| compound | space group | system | theory | remark | result |
|---|---|---|---|---|---|
| low-cristobalite SiO2 (101) facet terminated by single silanols at 4.9/nm² | - | Zr atom (in a molecule with no bond to the surface; bonded to 3 N and 5 C) of intact adsorbed ZrCp(NMe2)3, coverage 0.61 per nm² | HSE06 ΔSCF on r2SCAN+rVV10 geometries | not checked against measurements; at best metastable, as a reacted form is lower; less sure for a transition metal in a compound | Zr 3d5/2 chemical shift relative to Zr bonded to 3 N and 5 C in gaseous cyclopentadienyltris(dimethylamido)zirconium 0.73 eV |
| transition state for inward diffusion of S at Ti5Si3(0001) with mixed Si/Ti termination | - | 2.1 S atoms/nm², between its most stable site up to 2.15 Å deep and that 2.15 to 4.3 Å deep | rev-vdW-DF2 | - | wavenumber ν̃ of the lower of two localised S modes across the path in a static lattice 401 1/cm; higher of the two S vibrational frequencies perpendicular to the path (host atoms fixed) 408 1/cm |
| O2 adsorbed on fluorinated monoclinic ZrO2(001), with 7.5 bridging F per nm² | - | coverage 0.93 per nm², intact | RPBE-D3//r2SCAN+rVV10 | not checked against measurements | adsorption energy, negative when adsorption is favourable -0.08 eV |
| bixbyite In2O3 | Ia-3 | Br on O's site, net spin 0 μB at charge +3 and 1 μB at charge +2 | HISS | the host itself traps this carrier about as well; this method missed its lab check | triple donor level (+3/+2) above Ev 0.77 eV; triple donor level (+3/+2) below Ec 2.78 eV |
| amorphous InGaZnO4 surface with OH at an areal density of 6.9 nm⁻² | - | surface Zn atom (bonded to 4 O; 2.5 Å below the adsorbate-free surface's top heavy atom) beside the adsorbed product of the step O-In(acac)2* + H2O → O-In(OH)(acac)* + Hacac (earlier: In(acac)3 binds at O-H and loses acac as Hacac), coverage 0.86 per nm² | HSE06 ΔSCF on r2SCAN+rVV10 geometries | its lab check passed, but had no case like this; one small patch, and a learned potential made the glass; the surface is metastable, as it has a lower form; its calibration, in a metal, may not carry over; the product may have lower forms | EB(Zn 2p3/2) (adsorbate-free surface E_vac = 0, calibrated to one experimental line) 1026.00 eV |
| the reaction SiH3CH3* → SiH2CH3* + H* on Si-terminated Mo3Si(110) precovered with 17.7 Si per nm² | - | 1.35 nm² cell | optB88-vdW//rev-vdW-DF2 | the same calculation in rev-vdW-DF2 missed its lab check on clean surfaces' barriers; the search may have missed a lower arrangement of the layer | activation energy from the adsorbed reactant 0.80 eV; Ea,app (from the gas-phase reactant) 0.29 eV |
| SiH2(NHtBu)2 adsorbed on bare wurtzite ZnO(10-10) | - | coverage 0.54 per nm², intact | r2SCAN+rVV10 | not checked against measurements; at best metastable, as a reacted form is lower in r2SCAN+rVV10 | adsorption energy, negative when adsorption is favourable -3.04 eV |
| Al0.25Ga0.75N(0001)–Al2O3 interface structure | - | Ga atom (bonded to 1 O at 1.91 Å and 3 N at 1.93 to 1.97 Å; 3.5 Å from the defect's centre; 0.9 Å into the Al0.25Ga0.75N from the interface at the Ga face (0001) of Al0.25Ga0.75N) at interstitial H (charge +1; 0.7 Å into the amorphous Al2O3 from the interface at the Ga face (0001) of Al0.25Ga0.75N) in a stack | PBEsol ΔSCF on HSE06 geometries | atoms' shifts narrowly missed their lab check; one small model of the interface; the glass has partly ordered; a bond of the stack has broken | Ga 2p CLS vs. the same atom with the defect absent 0.37 eV; contribution of initial-state effects to the gallium 2p XPS shift compared with the same atom without the defect 0.37 eV; screening part of the defect-induced Ga 2p core-level shift (same atom, with vs. without the defect) 0.00 eV |